Simulation summary

| crystal | case | method | remark | result |
|---|---|---|---|---|
| SiF3CH3 adsorbed on Ru(0001) | - | rev-vdW-DF2 | - | zero-point energy change on adsorption 0 eV; net Bader charge on the adsorbate -0.08 e; work function change on adsorption (one adsorbate per 1.02 nm²) -0.26 eV; highest harmonic wavenumber of the adsorbate 3037 cm-1 |
| amorphous TeO2 with one added Cu atom | defect charge +1, ensemble average over cells | DD-PBE0 on r²SCAN geometries | not checked against measurements; a learned potential made the glass | barrier to migrate 10 Å from its lowest site 0.95 eV |
| 4H-SiC(0001) slab with every top-layer silicon atom terminated by one OH group | tetrakis(dimethylamido)hafnium adsorbed, 0.98 nm² of surface per supercell | optB88-vdW//r²SCAN+rVV10 | not checked against measurements; on the hexagonally stacked one of this polytype's two terraces | molecular adsorption energy (negative if bound) -1.07 eV |
| fluorine on oxygen's site in a stack of monoclinic HfO2(010) sandwiched between TiN(001) electrodes with 7.5 more oxygen atoms per nm² | interface 1, 1.6 Å from the electrode's outermost plane, site bonded to 1 Hf and 1 Ti, 9.4×10¹³ /cm² | LAK | one site in one model | number of Bader electrons that the electrode gains from the defect 0.35; Bader charge of the F atom -0.78 e |